Computed values

DFT-r2SCAN gives a neutral Ba vacancy in Ba2Pt8As in Cm (33-atom cell, from the pure elements) an energy of formation of 4.9 eV.
DFT-r2SCAN gives a neutral In-on-As antisite defect (InAs) (site 4 of 4) in In7PAs4Sb2 in R3m (42-site supercell, all Δμ = 0 relative to the elemental phases) an energy of formation of 2.3 eV.
DFT (LDA) gives a neutral Mg-on-Sn antisite defect (MgSn) in MgSn2O3 in Pmmn (24-site supercell, all Δμ = 0 relative to the elemental phases) (remark: doubtful: it includes the strain energy of another functional's geometry) an energy of formation of -1.8 eV.
DFT-r2SCAN predicts that a neutral Fe-on-Ni antisite defect (FeNi) (site 4 of 5) in Fe3PtNi8 in P2/m (24-site supercell, all Δμ = 0 relative to the elemental phases) (remark: doubtful: it includes the strain energy of another functional's geometry) has an energy of formation of 0.2 eV.
DFT-r2SCAN predicts that a neutral As interstitial in SrCu4As2 in P42/mnm (28-atom cell, from the pure elements) has an energy of formation of 2.1 eV.
mBEEF gives a neutral Ga-on-P antisite defect (GaP) (next to 2 Ga and 2 In) in InGa6P2As5 in Cm (28-site supercell, all Δμ = 0 relative to the elemental phases) (remark: doubtful: it includes the strain energy of another functional's geometry) an energy of formation of 2.4 eV.
DFT-r2SCAN predicts that the neutral Mo vacancy (VMo) (site 1 of 5) in WMo5Ir4Pt2 in Pmm2 (48-site supercell, all Δμ = 0 relative to the elemental phases) has an energy of formation of 2.6 eV.
DFT-r2SCAN gives a neutral Ru-on-Rh antisite defect (RuRh) (next to 2 Pt, 4 Rh and 6 Ru) in Ru5Rh4Pt in Pm (40-site supercell, all Δμ = 0 relative to the elemental phases) an energy of formation of -0.1 eV.
DFT (LDA) gives a neutral As-on-Ga antisite defect (AsGa) (site 4 of 4) in InGa4AsSb4 in Cm (30-site supercell, all Δμ = 0 relative to the elemental phases) (remark: doubtful: it includes the strain energy of another functional's geometry) an energy of formation of 1.2 eV.
rMS-RPBEl predicts that the neutral Pt vacancy (VPt) (site 2 of 3) in ZrSnPt3Se10 in P3m1 (45-site supercell, all Δμ = 0 relative to the elemental phases) (remark: doubtful: it includes the strain energy of another functional's geometry) has an energy of formation of 3.6 eV.
DFT-HSE06 predicts that the neutral Ag vacancy (VAg) (site 1 of 4) in Sr3Ag8Sn in Cm (36-site supercell, all Δμ = 0 relative to the elemental phases) (remark: doubtful: it includes the strain energy of another functional's geometry) has an energy of formation of 0.2 eV.
r2SCAN+rVV10 gives a neutral As-on-Al antisite (site 3 of 5) in InAl7As8 in Pmm2 (32-atom cell, from the pure elements) an energy of formation of 2.6 eV.